First-principles data

| Compound | Symmetry | Case | Functional | Result |
|---|---|---|---|---|
| Mg2RhCuO6 | R3 | +1% [11-20] uniaxial strain | SevenNet-l3i5 (machine-learned potential) | strain-induced change in total energy 0.396 meV/atom; uniaxial stress σ (positive in tension) 1.241 GPa |
| SnMoTe4 | - | free-standing 2D crystal | PBEsol | density of states within about 0.2 eV of the Fermi energy 0.680 states/eV per atom |
| Zr2Co2Li | Immm | -1% [010] uniaxial strain | r²SCAN | strain-induced change in total energy 0.738 meV/atom; uniaxial stress σ (positive in tension) -1.373 GPa |
| C4H6Se4 | P21/c | - | r2SCAN+D3(BJ) | average volume per atom 13 Å³/atom |
| TiTaMoCo | F-43m | - | LDA | density of states within about 0.2 eV of the Fermi energy 0.594 states/eV per atom; average Fermi velocity 3.335 10⁵ m/s |
| Nb5MnIr4 | P4/mmm | - | HSE06 | theoretical band gap 0.0 eV |
| YRu3AlAs | P-6m2 | - | revTPSS | theoretical band gap 0.0 eV |
| In5AlAs4Sb2 | Pmm2 | - | r²SCAN | unit cell dimension a 4.370 Å; b lattice parameter 13.16 Å; lattice parameter c 6.181 Å; density ρ 5.347 g/cc; mean nearest-neighbour (NN) spacing 2.631 Å; minimum distance from Al to its nearest neighbors 2.535 Å |
| Pt2AuSn4 | R-3m | (0001) biaxial strain, ε = +3% | optB88-vdW | density of states within about 0.2 eV of the Fermi energy 0.362 states/eV per atom |
| PdFe4Co4Ni | P4mm | - | SevenNet-l3i5 (machine-learned potential) | average volume per atom 12 Å³/atom |
| C18H8N4Te2 | C2/m | (001) biaxial strain, ε = -2% | r2SCAN+D3(BJ) | maximum first-shell N–neighbour separation r_max 1.364 Å; (001) out-of-plane strain 0.854 % |
| PbHg4S5 | I4/mmm | at p = 1 GPa | HSE06 | theoretical band gap 0.0 eV |